Crystal; Symmetry; Method; Result; lab value
orthorhombic YNiGaGe2; Cmmm; r²SCAN; "density 6.70 g/cm³; energy above competing phases 20 meV/atom; cohesive energy 4.48 eV/atom; states at Fermi level 0.40 per eV per atom"; -
tetragonal Fe3Te; P4/nmm; r2SCAN+rVV10; "density 6.83 g/cm³; energy above competing phases 90 meV/atom; cohesive energy 4.28 eV/atom; states at Fermi level 0.82 per eV per atom"; -
monoclinic Cs3Nb4Se12; Cm; r2SCAN+rVV10; "density 4.83 g/cm³; energy above competing phases 81 meV/atom; cohesive energy 4.27 eV/atom; states at Fermi level 0.36 per eV per atom"; -
orthorhombic NbMnSi; Pnma; r²SCAN; "density 6.90 g/cm³; energy above competing phases -82 meV/atom; cohesive energy 5.39 eV/atom; states at Fermi level 0.30 per eV per atom"; -
tetragonal silver zinc tin sulfide; I-42m; r2SCAN+rVV10; "density 4.86 g/cm³; energy above competing phases 27 meV/atom; cohesive energy 3.44 eV/atom"; Ag2ZnSnS4 (pirquitasite, I-4): density = 4.822 g/cm³ (calculated from X-ray cell, X-ray diffraction)
hexagonal KTl; P-6; r²SCAN; "density 4.78 g/cm³; energy above competing phases 44 meV/atom; cohesive energy 1.61 eV/atom; states at Fermi level 0.30 per eV per atom"; -
orthorhombic CsKIBr; Pmmn; PBE; "density 2.66 g/cm³; energy above competing phases 53 meV/atom; cohesive energy 2.69 eV/atom"; -
PNH3Br3; P-1; r2SCAN+D4; density 2.98 g/cm³; -